First-principles data

When bromine monochloride in Aem2 is calculated with r2SCAN, the atomic volume is 31 Å³/atom.
When AuRbH4 in I4/mcm is calculated with PBEsol, the computed band-gap energy is 3.6 eV.
We ran r2SCAN with independent particles and G0W0's gap, at long wavelengths on LaLi2NaAs2 in P-3m1 and found that its long-wavelength birefringence in the independent-particle approximation is 0.004 and its long-wavelength refractive index (IPA) is 3.02.
We ran r2SCAN on NpLa3O8 in Cmc21 and found that its formation energy is -3.4 eV per atom.
We ran r2SCAN on LaBeO(BO3) in P21/c and found that its formation energy is -3.1 eV per atom.
We ran r2SCAN+rVV10 on TaSnAlSrO6 in R3m and found that its density is 7.15 g/cm³, its formation energy ΔE_cp relative to the most competing phases is 104 meV/atom and its cohesive energy per atom is 6.36 eV per atom.
When Al2MgTe4 in R-3m is calculated with HSE06, the computed direct gap E_g^dir is 1.36 eV.
When CdBi2S4 in Fd-3m is calculated with PBEsol, the clamped-ion dielectric permittivity ε(∞) is 10.19, the minimum optical phonon frequency at q = 0 is 27 cm⁻¹ and the wavenumber of the highest vibrational mode at the Brillouin zone center with TO–LO splitting is 315 cm⁻¹.